Within rev-vdW-DF2, Ni(EtCp)2 adsorbed on Ni/Si-terminated NiSi(111) precovered with 1.3 (EtCp) per nm² (1.54 nm² surface supercell) is found to have a d$_{min}$(C–Si), adsorbate C to surface Si of 1.98 Å, a longest C-C bond length in the adsorbate of 1.55 Å and a longest nickel-carbon bond length in the adsorbate of 2.15 Å.